First-principles data

We ran DFT (PBEsol) on monoclinic Al4SnGeSi2O14 [No. 8] (remark: doubtful: it includes the strain energy of another functional's geometry) and found that its formation energy from the elements is -2.6 eV atom⁻¹. When Au4N3F3 [C2] is calculated with DFT (r2SCAN) (remark: doubtful: it includes the strain energy of another functional's geometry), the formation energy from the elements is 0.3 eV atom⁻¹. We ran DFT (PBE) on rhombohedral WTi3C4 (tungsten titanium carbide) [No. 166] and found that its formation energy from the elements is -0.7 eV atom⁻¹. When tetragonal intermetallic NiIn2 [No. 140] is calculated with DFT (PBE) (remark: doubtful: it includes the strain energy of another functional's geometry), the formation energy from the elements is -0.1 eV atom⁻¹.